Within MACE-MPA-0 (machine-learned potential), Ti₄CN₃ (P2/m) (remark: without LO-TO splitting) is found to have a highest phonon wavenumber at q = 0 (without LO–TO splitting) of 699 cm^-1. Within PBEsol, Na₂TeCl₂Br₄ (I4/m) (remark: without LO-TO splitting) is found to have a highest phonon wavenumber at q = 0 (without LO–TO splitting) of 270 cm^-1. Hf₂Zr₂CN₃ (Cmmm) was studied in MACE-MPA-0 (machine-learned potential) (remark: without LO-TO splitting), where its highest phonon wavenumber at q = 0 (without LO–TO splitting) equals 535 cm^-1. Within PBEsol, Na2LiTaS4 (P-42m) (-2% uniaxial strain along [100]) (remark: without LO-TO splitting) is found to have a highest phonon wavenumber at q = 0 (without LO–TO splitting) of 443 cm^-1. Within r2SCAN, antiperovskite Mn₄N (under 6 GPa pressure) (remark: without LO-TO splitting) is found to have a highest phonon wavenumber at q = 0 (without LO–TO splitting) of 577 cm^-1. Within PBEsol, In7N3As3Sb (Imm2) (-0.8% uniaxial strain along [001]) (remark: without LO-TO splitting) is found to have a highest phonon wavenumber at q = 0 (without LO–TO splitting) of 482 cm^-1. Ni₂Cu₂Sn (I4mm) was studied in HSE06 (remark: without LO-TO splitting), where its highest phonon wavenumber at q = 0 (without LO–TO splitting) equals 221 cm^-1. Within PET-OMAD-S (machine-learned potential), CsKS (P4₂/mmc) (remark: without LO-TO splitting) is found to have a highest phonon wavenumber at q = 0 (without LO–TO splitting) of 173 cm^-1. Within HSE06, Ti2WRh (P4/mmm) (remark: without LO-TO splitting) is found to have a highest phonon wavenumber at q = 0 (without LO–TO splitting) of 331 cm^-1. Within PBEsol, MgZnSc₄O₈ (R3m) (remark: without LO-TO splitting) is found to have a highest phonon wavenumber at q = 0 (without LO–TO splitting) of 670 cm^-1. V₃N₂ (R-3c) was studied in HSE06 (remark: without LO-TO splitting), where its highest phonon wavenumber at q = 0 (without LO–TO splitting) equals 662 cm^-1. Within r2SCAN, Cs2Ag2SeTe (P4mm) (remark: without LO-TO splitting) is found to have a highest phonon wavenumber at q = 0 (without LO–TO splitting) of 115 cm^-1. Within PBEsol, ScAu₂Sb (I4/mmm) (remark: without LO-TO splitting) is found to have a highest phonon wavenumber at q = 0 (without LO–TO splitting) of 224 cm^-1. NaCuC2 (P4/mmm) (-1% biaxial strain in the (110) plane) was studied in r2SCAN (remark: without LO-TO splitting), where its highest phonon wavenumber at q = 0 (without LO–TO splitting) equals 2033 cm^-1. Within PBEsol, W₂V₂CN₃ (Cmmm) (remark: without LO-TO splitting) is found to have a highest phonon wavenumber at q = 0 (without LO–TO splitting) of 776 cm^-1. Within r2SCAN+D3(BJ)-ATM, MgLuNO (Pmc2₁) (in the MgLaNO lattice) (remark: without LO-TO splitting) is found to have a highest phonon wavenumber at q = 0 (without LO–TO splitting) of 503 cm^-1. Within PBEsol, Cs₂Rb₂NaAg₃S₄ (Fmm2) (remark: without LO-TO splitting) is found to have a highest phonon wavenumber at q = 0 (without LO–TO splitting) of 239 cm^-1. Mg2Cd3Te5 (I-4m2) was studied in r2SCAN (remark: without LO-TO splitting), where its highest phonon wavenumber at q = 0 (without LO–TO splitting) equals 279 cm^-1. CaRh₂GeP (I4mm) was studied in PBEsol (remark: without LO-TO splitting), where its highest phonon wavenumber at q = 0 (without LO–TO splitting) equals 370 cm^-1. CuAlTe₂ (R3m) was studied in HSE06 (remark: without LO-TO splitting), where its highest phonon wavenumber at q = 0 (without LO–TO splitting) equals 386 cm^-1. Au₅Pd (P4/mmm) was studied in PBEsol (remark: without LO-TO splitting), where its highest phonon wavenumber at q = 0 (without LO–TO splitting) equals 185 cm^-1. Within PBEsol, Si₄GeC₃ (P-43m) (+1.6% biaxial strain parallel to (001)) (remark: without LO-TO splitting) is found to have a highest phonon wavenumber at q = 0 (without LO–TO splitting) of 642 cm^-1. Ga7AlN5As3 (P3m1) (-4.5% biaxial strain in the (0001) plane, other dimensions held) was studied in SevenNet-0 (machine-learned potential) (remark: without LO-TO splitting), where its highest phonon wavenumber at q = 0 (without LO–TO splitting) equals 531 cm^-1. Within r2SCAN, LaRuSi₃ (I4mm) (remark: without LO-TO splitting) is found to have a highest phonon wavenumber at q = 0 (without LO–TO splitting) of 376 cm^-1.